PET-MAD-S 1.6 (machine-learned potential) gives CuSe2Zr (No. 164) a formation energy of -0.99 eV per atom.
HSE predicts that alpha-PdTi has a density of states within about 0.2 eV of the Fermi level of 0.785 states/eV per atom and a mean Fermi velocity of 3.912 10⁵ m/s.
HSE predicts that CSc3Zn (No. 176) has a density of states within about 0.2 eV of the Fermi level of 0.552 states/eV per atom.
TM gives Al2BLaOs2 (No. 123) a density of states within about 0.2 eV of the Fermi level of 0.348 states/eV per atom.